Calculated properties

Task: estimate the r²SCAN ΔSCF on r²SCAN+rVV10 geometries result for a C atom (in C10H18HfNO; bonded to H, 2 C and Hf; one of 5 alike) of the adsorbed product of the step O-Hf(C5H5)(NMe2)2* + iPrOH → O-Hf(C5H5)(NMe2)(OiPr)* + HNMe2 (earlier: HfCp(NMe2)3 binds at O-H and loses NMe2 as HNMe2) on silanol-terminated SiO2 (α-cristobalite, (101) face) with 4.9 single ≡Si–OH sites per nm² (at a coverage of 0.61/nm²) (remark: not checked against measurements; the product may have lower forms).
Answer: ΔEB(C 1s) vs. C bonded to H, 2 C and Hf in HfCp(NMe2)3(g) 0.28 eV